Simulation summary

## NiSi2 (Fm-3m), randomly placed B atoms on Si sites, 5.8 per 100 lattice sites, or 9% of the Si sites, atoms at rest, averaged over directions
r2SCAN + Kubo-Greenwood on PBEsol geometries results
remark: not checked against measurements; the extrapolation to zero broadening is over 20% unsure; may be somewhat high, as the method gives the perfect crystal a resistivity too
residual electrical resistivity: 8.3 uOhm cm
residual resistivity per unit defect concentration: 1.4 μΩ cm per % of sites

## Ta (Im-3m), randomly placed Si atoms on Ta sites, c = 6.0/100 per lattice site, no phonons, direction-averaged
LDA + Kubo-Greenwood on PBEsol geometries results
remark: not checked against measurements
residual electrical resistivity: 30.8 uOhm cm
residual resistivity per unit defect concentration: 5.1 μΩ cm per % of sites

## TiSi2 (Fddd), randomly placed interstitial H atoms, c = 6.2/100 per lattice site, no phonons, direction-averaged
r2SCAN + Kubo-Greenwood on PBEsol geometries results
remark: not checked against measurements; the extrapolation to zero broadening is over 20% unsure
residual electrical resistivity: 8.2 uOhm cm
residual resistivity per unit defect concentration: 1.3 μΩ cm per % of sites

## RuAl (Pm-3m), antisite disorder, long-range order parameter 0.91, where 1 is ordered and 0 random, atoms at rest, averaged over directions
r2SCAN + Kubo-Greenwood on PBEsol geometries results
remark: not checked against measurements; run without spin, though such a defect may be magnetic
residual electrical resistivity: 48.7 uOhm cm